crystal & system & theory & remark & Bader charge of the reacting Ru atom at the transition state [e] & Bader charge of the reacting C atom at the transition state [e] & Bader charge of the reacting H atom at the transition state [e] \\
\hline
clean Ru(0001) & reaction Ru(tmm)(CO)3 → C7H5O3Ru* + H* (by C-H scission; Ru(tmm)(CO)3 = tricarbonyl(trimethylenemethane)ruthenium) at a full inhibitor layer of methanesulfonic acid (bound by MeSO3H → CH3SO3* + ½ H2; 5.7 per nm²), less one molecule per cell,, 1.57 nm² supercell & r2SCAN+rVV10 & the inhibitors move aside, over an unknown barrier & 0.20 & -0.27 & -0.06 \\